Simulation summary

We ran r2SCANh on green phase BaYb2CuO5 and found that its spin moment of Yb is 0.98 μB and its spin moment of Cu is 0.68 μB.

When lutetia (Ia-3, no. 206) is calculated with r2SCAN, the elastic constant C33 is 248 GPa, the elastic constant C44 is 83.3 GPa and the elastic constant C66 is 83.3 GPa.

We ran PBEsol with ACBN0's U's on cadmium tetraphosphide (P2_1/c, no. 14) (r2SCAN-optimized structure) and found that its calculated band gap is 0.92 eV. Experimentally, it has a band gap of 1.15 eV (monoclinic, polycrystal, thermal gap from electrical measurements, resistivity and Hall constant).

We ran r2SCAN+rVV10 on L12 NbRh3 and found that its bulk modulus is 283 GPa.

When ilmenite (iron(II) titanate) is calculated with r2SCAN+rVV10, the lattice constant a is 5.074 Å and the lattice constant c is 13.700 Å. In experiments on it, a = 5.09, c = 14.06 Å (E2_2).

When tetragonal bismuth oxide iodide (P4/nmm, no. 129) is calculated with vdW-DF-cx, the formation energy is -1.04 eV/atom.

When inverse Heusler Fe2CoSi (F-43m) is calculated with r2SCAN0, the formation energy is -0.21 eV/atom.

We ran revPBE on YCd4O(BO3)3 (Cm, no. 8) and found that its formation energy is -1.89 eV/atom.